Computed values

At the MACE-MPA-0 (machine-learned potential) level, Pd2Pt7AuAg (space group Cm) shows a mean atomic volume of 15.9 Å³/atom. According to MACE-MPA-0 (machine-learned potential), MgHf4N5 (space group I4/m) (+0.75% uniaxial strain along [001]) has an energy relative to the unstrained structure of 0.713 meV/atom and a uniaxial tensile stress (negative in compression) of 2.647 GPa. According to LAK, Ni8N (space group Fm-3m) (uniaxially strained by +1.5% along [001], zero transverse strain) has a magnetic moment per atom of 0.57 Bohr magnetons per atom. According to DFT-LDA, WC2 (space group R-3m) has a density of states within about 0.2 eV of the Fermi energy of 0.247 states/eV per atom and an average band velocity magnitude at EF of 9.857 10⁵ m/s. At the r2SCAN meta-GGA level, Ag3Pd2Sn (space group C2) shows a shortest Pd–X distance (X in the first shell) of 2.787 angstrom and a maximum distance from Pd to its first-shell neighbors of 2.955 angstrom. According to r2SCAN meta-GGA, MgGeTl2In2O8 (space group Cm) (remark: doubtful) has a hole effective mass (harmonic mean over directions) of 1.190 m_e. According to SCAN, ThSeF2 (space group Pmmn) has a computed Eg^dir of 2.568 eV. At the r2SCAN meta-GGA level, MoP2 (space group Cmc21) (at 12 GPa) shows a density of states within about 0.2 eV of the Fermi energy of 0.148 states/eV per atom. According to r2SCAN meta-GGA, ordered Mg0.6Hg0.4Se (space group R3m) has a mean atomic volume of 27.6 Å³/atom. According to rVV10, CS2 (space group P42/mnm) (at 3 GPa) has a computed electronic band gap of 1.92 eV. According to DFT (PBEsol), CoPtAg2Al4 (space group P4mm) has a mean atomic volume of 14.4 Å³/atom. According to WC, Hf2Sn (space group I4/mmm) (-1.5% biaxial strain parallel to (001)) (remark: doubtful: the average over energy may be far from the value at the Fermi level itself, and can even change the other way) has a density of states within about 0.2 eV of the Fermi energy of 0.519 states/eV per atom. According to HSE12s, NbV5 (space group Cmmm) (remark: doubtful: it relaxed to a cell whose proportions differ from the given one's by over 8%) has a density of states within about 0.2 eV of the Fermi energy of 1.128 states/eV per atom. According to HSE06 hybrid DFT, MoZn (space group I4/mmm) (+1% biaxial strain parallel to (100)) has a density of states within about 0.2 eV of the Fermi energy of 0.253 states/eV per atom, an energy relative to the unstrained structure of 2.866 meV/atom and a ⟨σ∥⟩ (tension positive) of 3.046 GPa. At the PET-OMat-S (machine-learned potential) level, CoAl (space group R-3m) shows an E_form of -0.26 eV/atom. In the lab, CoAl (Pm-3m) shows a formation enthalpy of -26 kcal/mol (298 K). At the MACE-MPA-0+D3(BJ) (machine-learned potential) level, CuBiO2 (space group P21/m) shows an E_form of -1.04 eV/atom. At the OFR2 level, Pt3NiGe4 (space group Pm) shows a density of states within about 0.2 eV of the Fermi energy of 0.311 states/eV per atom. At the DFT (PBEsol) level, ZrTa2NiSi4 (space group Pmm2) (at 3 GPa) shows a computed electronic band gap of 0.00 eV. At the DFT (PBEsol) level, SrPdCl6 (space group R-3m) shows a hole effective mass (harmonic mean over directions) of 1.616 m_e. According to r2SCAN meta-GGA, RuO2 (space group P42/mnm) (+4.5% shear strain between [100] and [001]) has a spectral reflectance at 589 nm of 58.93 %, a refractive index at a wavelength of 589 nm of 0.524, an imaginary part of the refractive index at 589 nm of 1.667, a refractive index at a wavelength of 193 nm of 2.012 and an imaginary part of the refractive index at 193 nm of 1.049. According to AM05, Ti3SiO (space group Pm-3m) has a mean atomic volume of 13.0 Å³/atom. At the r2SCAN meta-GGA level, Cs2MgGeS4 (space group I-42m) shows a computed electronic band gap of 3.29 eV. According to BEEF-vdW, La10Ag8ZnAu (space group I4/mmm) has a density of states within about 0.4 eV of the Fermi energy of 1.179 states/eV per atom. According to r2SCAN meta-GGA, W2IrRh3Al2 (space group Cmcm) has a density of 13.73 g/cm³, an average nearest-neighbor distance of 2.604 angstrom, a lattice constant a of 5.661 angstrom, a b lattice parameter of 13.96 angstrom and a unit-cell edge length c of 5.646 angstrom.